When MgGeO3 [Pmma, #51] is calculated with HSE06+BSE, the binding energy of the lowest direct exciton is 0.641 eV, the energy of the lowest bright exciton is 3.495 eV and the refractive index at 589 nm with excitons is 1.872. Experimentally, MgGeO3 (phase not stated) has a refractive index of 1.759 (at 589 nm, greatest principal value).